Computed values

Formula & Symmetry & System & Functional & Remark & Result \\
\hline
Pt$_3$Ti & - & (100)-oriented film, approximately 8 Å thick & DFT-PBEsol & - & vacuum work function 4.92 eV \\
Al$_2$GaRhSc$_3$Ge$_2$ & Amm2, orthorhombic & - & LAK & - & density of states within about 0.4 eV of the Fermi energy 0.312 states/eV per atom \\
SnPb$_2$MgS$_4$ & P$\bar{1}$, triclinic & neutral native Mg interstitial (Mg$_{\mathrm{i}}$), vs. pure elements, 32 atoms/cell & rev-vdW-DF2 & doubtful: it includes the strain energy of another functional's geometry & energy of formation 1.03 eV \\
Ta$_2$Ti$_2$C$_3$ & P$\bar{1}$, triclinic & Sn on the Ta site (Sn$_{\mathrm{Ta}}$), 1 out of 8 & DFT (r2SCAN) & - & ΔE$_{sub}$ 5.22 eV \\